DFT (PBEsol) predicts that AlBN2 (space group Pmc21) (-2.4% biaxial strain in the (100) plane) (remark: without LO-TO splitting) has a highest phonon wavenumber at q = 0 (without LO–TO splitting) of 1066 1/cm.